{"compound": "TiTa₂", "space_group": "P3̄m1, No. 164", "system": "(0001) facet, 11.3 Å thick", "method": "PBEsol", "mean distance to the nearest neighbour [Å]": 2.678, "distance between the film's outermost nuclei [Å]": 9.601, "shortest distance between two atoms [Å]": 2.555}